Calculated properties

Cd6S2SeTe3 (P3m1), +2% uniaxial strain along [0001] | HSE06 | calculated band gap: 0.9 eV
BaSrTi2O6 (R3m, #160) | HSE06 | calculated band gap: 3.6 eV; vs measured: Ba0.5Sr0.5TiO3 (alloy, Pm-3m): optical gap 3.96 eV (film)